Computed values

[AM05] FeGa4Al (space group I4/mcm), In_Al defect, 1 in 4: density of electronic states g(E) within roughly 0.4 eV on either side of the Fermi level = 0.629 states/eV per atom
[PBEsol] Pt2AgGa2 (space group P4/mbm): formation energy = -0.49 eV per atom